Calculated properties

Formula; Space group; System; Method; Remark; Result
SnSb2Te4; No. 166; -; PBE0+SOC; -; "calculated widest gap near the Fermi level 0.643 eV; calculated gap between filled and empty levels 0.643 eV"
rock-salt TiC; Fm-3m; Co substituting for Ti, 1 in 16; optPBE-vdW; -; density of states within about 0.4 eV of the Fermi level 0.254 states/eV per atom
Nb2RhAl3; P63/mmc; (10-10) surface, 13.5 Å film; PBEsol; -; work function 3.96 eV
copper palladium oxide (Cu4PdO8); No. 216; -; WC; -; "density of states within about 0.4 eV of the Fermi level 1.072 states/eV per atom; largest spin moment on one atom 0.000 μB"
Nb2Rh2InSb; I-42d; neutral Rh-on-In antisite, 24-atom cell, from the pure elements; r²SCAN; -; defect formation energy 2.72 eV
La-Ag-Zn compound LaAg2Zn; No. 166; (10-10) surface plane, 7.9-Å-thick slab; HSE06; -; density of states within about 0.2 eV of the Fermi level 0.603 states/eV per atom
Ta-Nb-Ru compound TaNb3Ru6; No. 38; -; PBEsol; -; volume 15.3 Å³ per atom
calcium titanium tin oxide (Ca2Ti2SnO8); No. 12; -; SevenNet-0 (machine-learned potential); -; energy of formation -2.83 eV per atom
PdAl2; Fm-3m; Ti substituting for Al, 1 in 32; r²SCAN; -; "lattice constant a 5.908 Å; mean distance from the doped site to its 4 nearest neighbours 2.547 Å; change in volume per atom 0.312 %"
Ga6Te2Se3S; Cm; -; PET-OMAD-S+D3(BJ) (machine-learned potential); -; bulk modulus 34 GPa
zirconium manganese phosphide (ZrMn2P2); No. 139; -; MACE-MPA-0 (machine-learned potential); doubtful: it relaxed to a cell whose proportions differ from the given one's by over 8%; lowest optical phonon at the zone centre (negative if imaginary) 102.7 cm⁻¹
In3GaP2Sb2; No. 160; (11-20) surface plane, 10.8-Å-thick slab; LDA; -; electron affinity 4.26 eV
hafnium zirconium niobium nitride (HfZrNb2N4); No. 12; -; r²SCAN; -; density of states within about 0.4 eV of the Fermi level 0.258 states/eV per atom
strontium gold nitride (Sr4Au2N); No. 139; (100) surface plane, 12.6-Å-thick slab; HSE06; -; density of states within about 0.2 eV of the Fermi level 0.417 states/eV per atom
Ta5S8; -; W substituting for Ta (site 1 of 3) in a sheet, 1 in 10; PBEsol; -; work function 5.77 eV
InGaSbBi; No. 24; -; AM05; -; density of states within about 0.4 eV of the Fermi level 0.098 states/eV per atom
D019 MoIr3; -; cobalt substitutional on iridium, 1 of 18 replaced; HSE12s; -; density of states within about 0.4 eV of the Fermi level 0.511 states/eV per atom
CePtZn; Pnma; -; r2SCAN+SOC; doubtful; net moment 0.18 μB per atom
Ga7AsSb6; Imm2; S substituting for Sb (site 3 of 3), 1 in 12; SevenNet-l3i5 (machine-learned potential); -; substitution energy -0.28 eV
PdAu2Zn2; R-3m; -; PBEsol; -; "elastic constant C33 187.9 GPa; elastic constant C44 48.66 GPa; Poisson's ratio (Hill average) 0.380; longitudinal speed of sound in a polycrystal 3.868 km/s; transverse speed of sound in a polycrystal 1.702 km/s; elastic Debye temperature 231.4 K"
BaSrSi; Pnma; (100) surface, 4.2 Å film; LDA; doubtful: it includes the strain energy of another functional's geometry; surface energy 0.74 J/m²
Sr-Ca-Al compound Sr3CaAl8; No. 156; -; TASK; -; density of states within about 0.4 eV of the Fermi level 0.403 states/eV per atom
CsCl-type CoFe; -; aluminum substitutional on cobalt, 1 of 16 replaced; PBEsol+DMFT; -; "largest lasting moment of a d shell in the paramagnet 2.299 μB; largest instantaneous moment of a d shell 2.608 μB"
Ca-Sn-Bi compound CaSn2Bi2; No. 63; (001) surface plane, 9.2-Å-thick slab; r²SCAN; -; work function 3.78 eV